Computed values

[rev-vdW-DF2] BH2 adsorbed on Co(0001): d(B_ads–Co_surf), shortest = 1.93 Å, d(H_ads–Co_surf), shortest = 1.60 Å, longest intra-adsorbate B-H bond length = 1.36 Å
[r²SCAN] P21/c monoclinic phase of HfO2 with Cd dopants at 6.25% of cation sites and charge-neutralizing O vacancies at 3.12% of sites, zero external stress, random alloy modelled by one Hf30Cd2O62 SQS (remark: not checked against measurements): relative energy with respect to the ferroelectric Pca2_1 phase = -48.8 meV per formula unit
[HSE06 (partly with r2SCAN force constants) + T-matrix and Boltzmann transport] zinc-blende BAs, In dopant on a B site (InB), zero net charge (remark: the same calculation in r2SCAN missed its lab check; from a small supercell, whose images affect the defect strongly): lattice heat conductivity for 1 × 10¹⁷ defects per cubic centimetre at 300 K = 1580 W/m-K, lattice thermal conductivity κL (300 K, 1e18 defects/cm³) = 1300 W/m-K, phononic thermal conductivity at 300 K with 1 × 10¹⁹ defects per cubic centimetre = 550 W/m-K, phonon thermal conductivity at 300 K and a defect density of 1 × 10²⁰ cm⁻³ = 138 W/m-K, phonon thermal conductivity at 300 K and a defect density of 1 × 10²¹ cm⁻³ = 42.1 W/m-K
[r2SCAN+rVV10] amorphous SiO2 surface with an OH density of 4.1 nm⁻², reaction O-SiPh(OMe)2* + H2O → O-SiPh(OH)(OMe)* + MeOH (co-reactant's ligand exchange; following O-H* + SiPh(OMe)3 → O-SiPh(OMe)2* + MeOH; the grafted Si is bonded to one O of the surface), surface cell area 1.45 nm² (remark: one patch of a glass that a learned potential made): lower bound on the TS imaginary frequency = 336 cm^-1